DFT results

Calculations on W(CO)6 adsorbed on a full inhibitor layer of aniline (bound by aniline → C6H6N* + ½ H2; 2.7 per nm²), less one molecule per cell, on clean W(110) (A = 1.48 nm² per cell) with r²SCAN+rVV10 yield a closest approach of the molecule's O to any surface W atom of 2.24 Å, a vertical position of the precursor's W atom relative to the topmost non-hydrogen atom of the unperturbed layer, positive above of 2.9 Å and a Bader charge of the adsorbate of -0.30 e.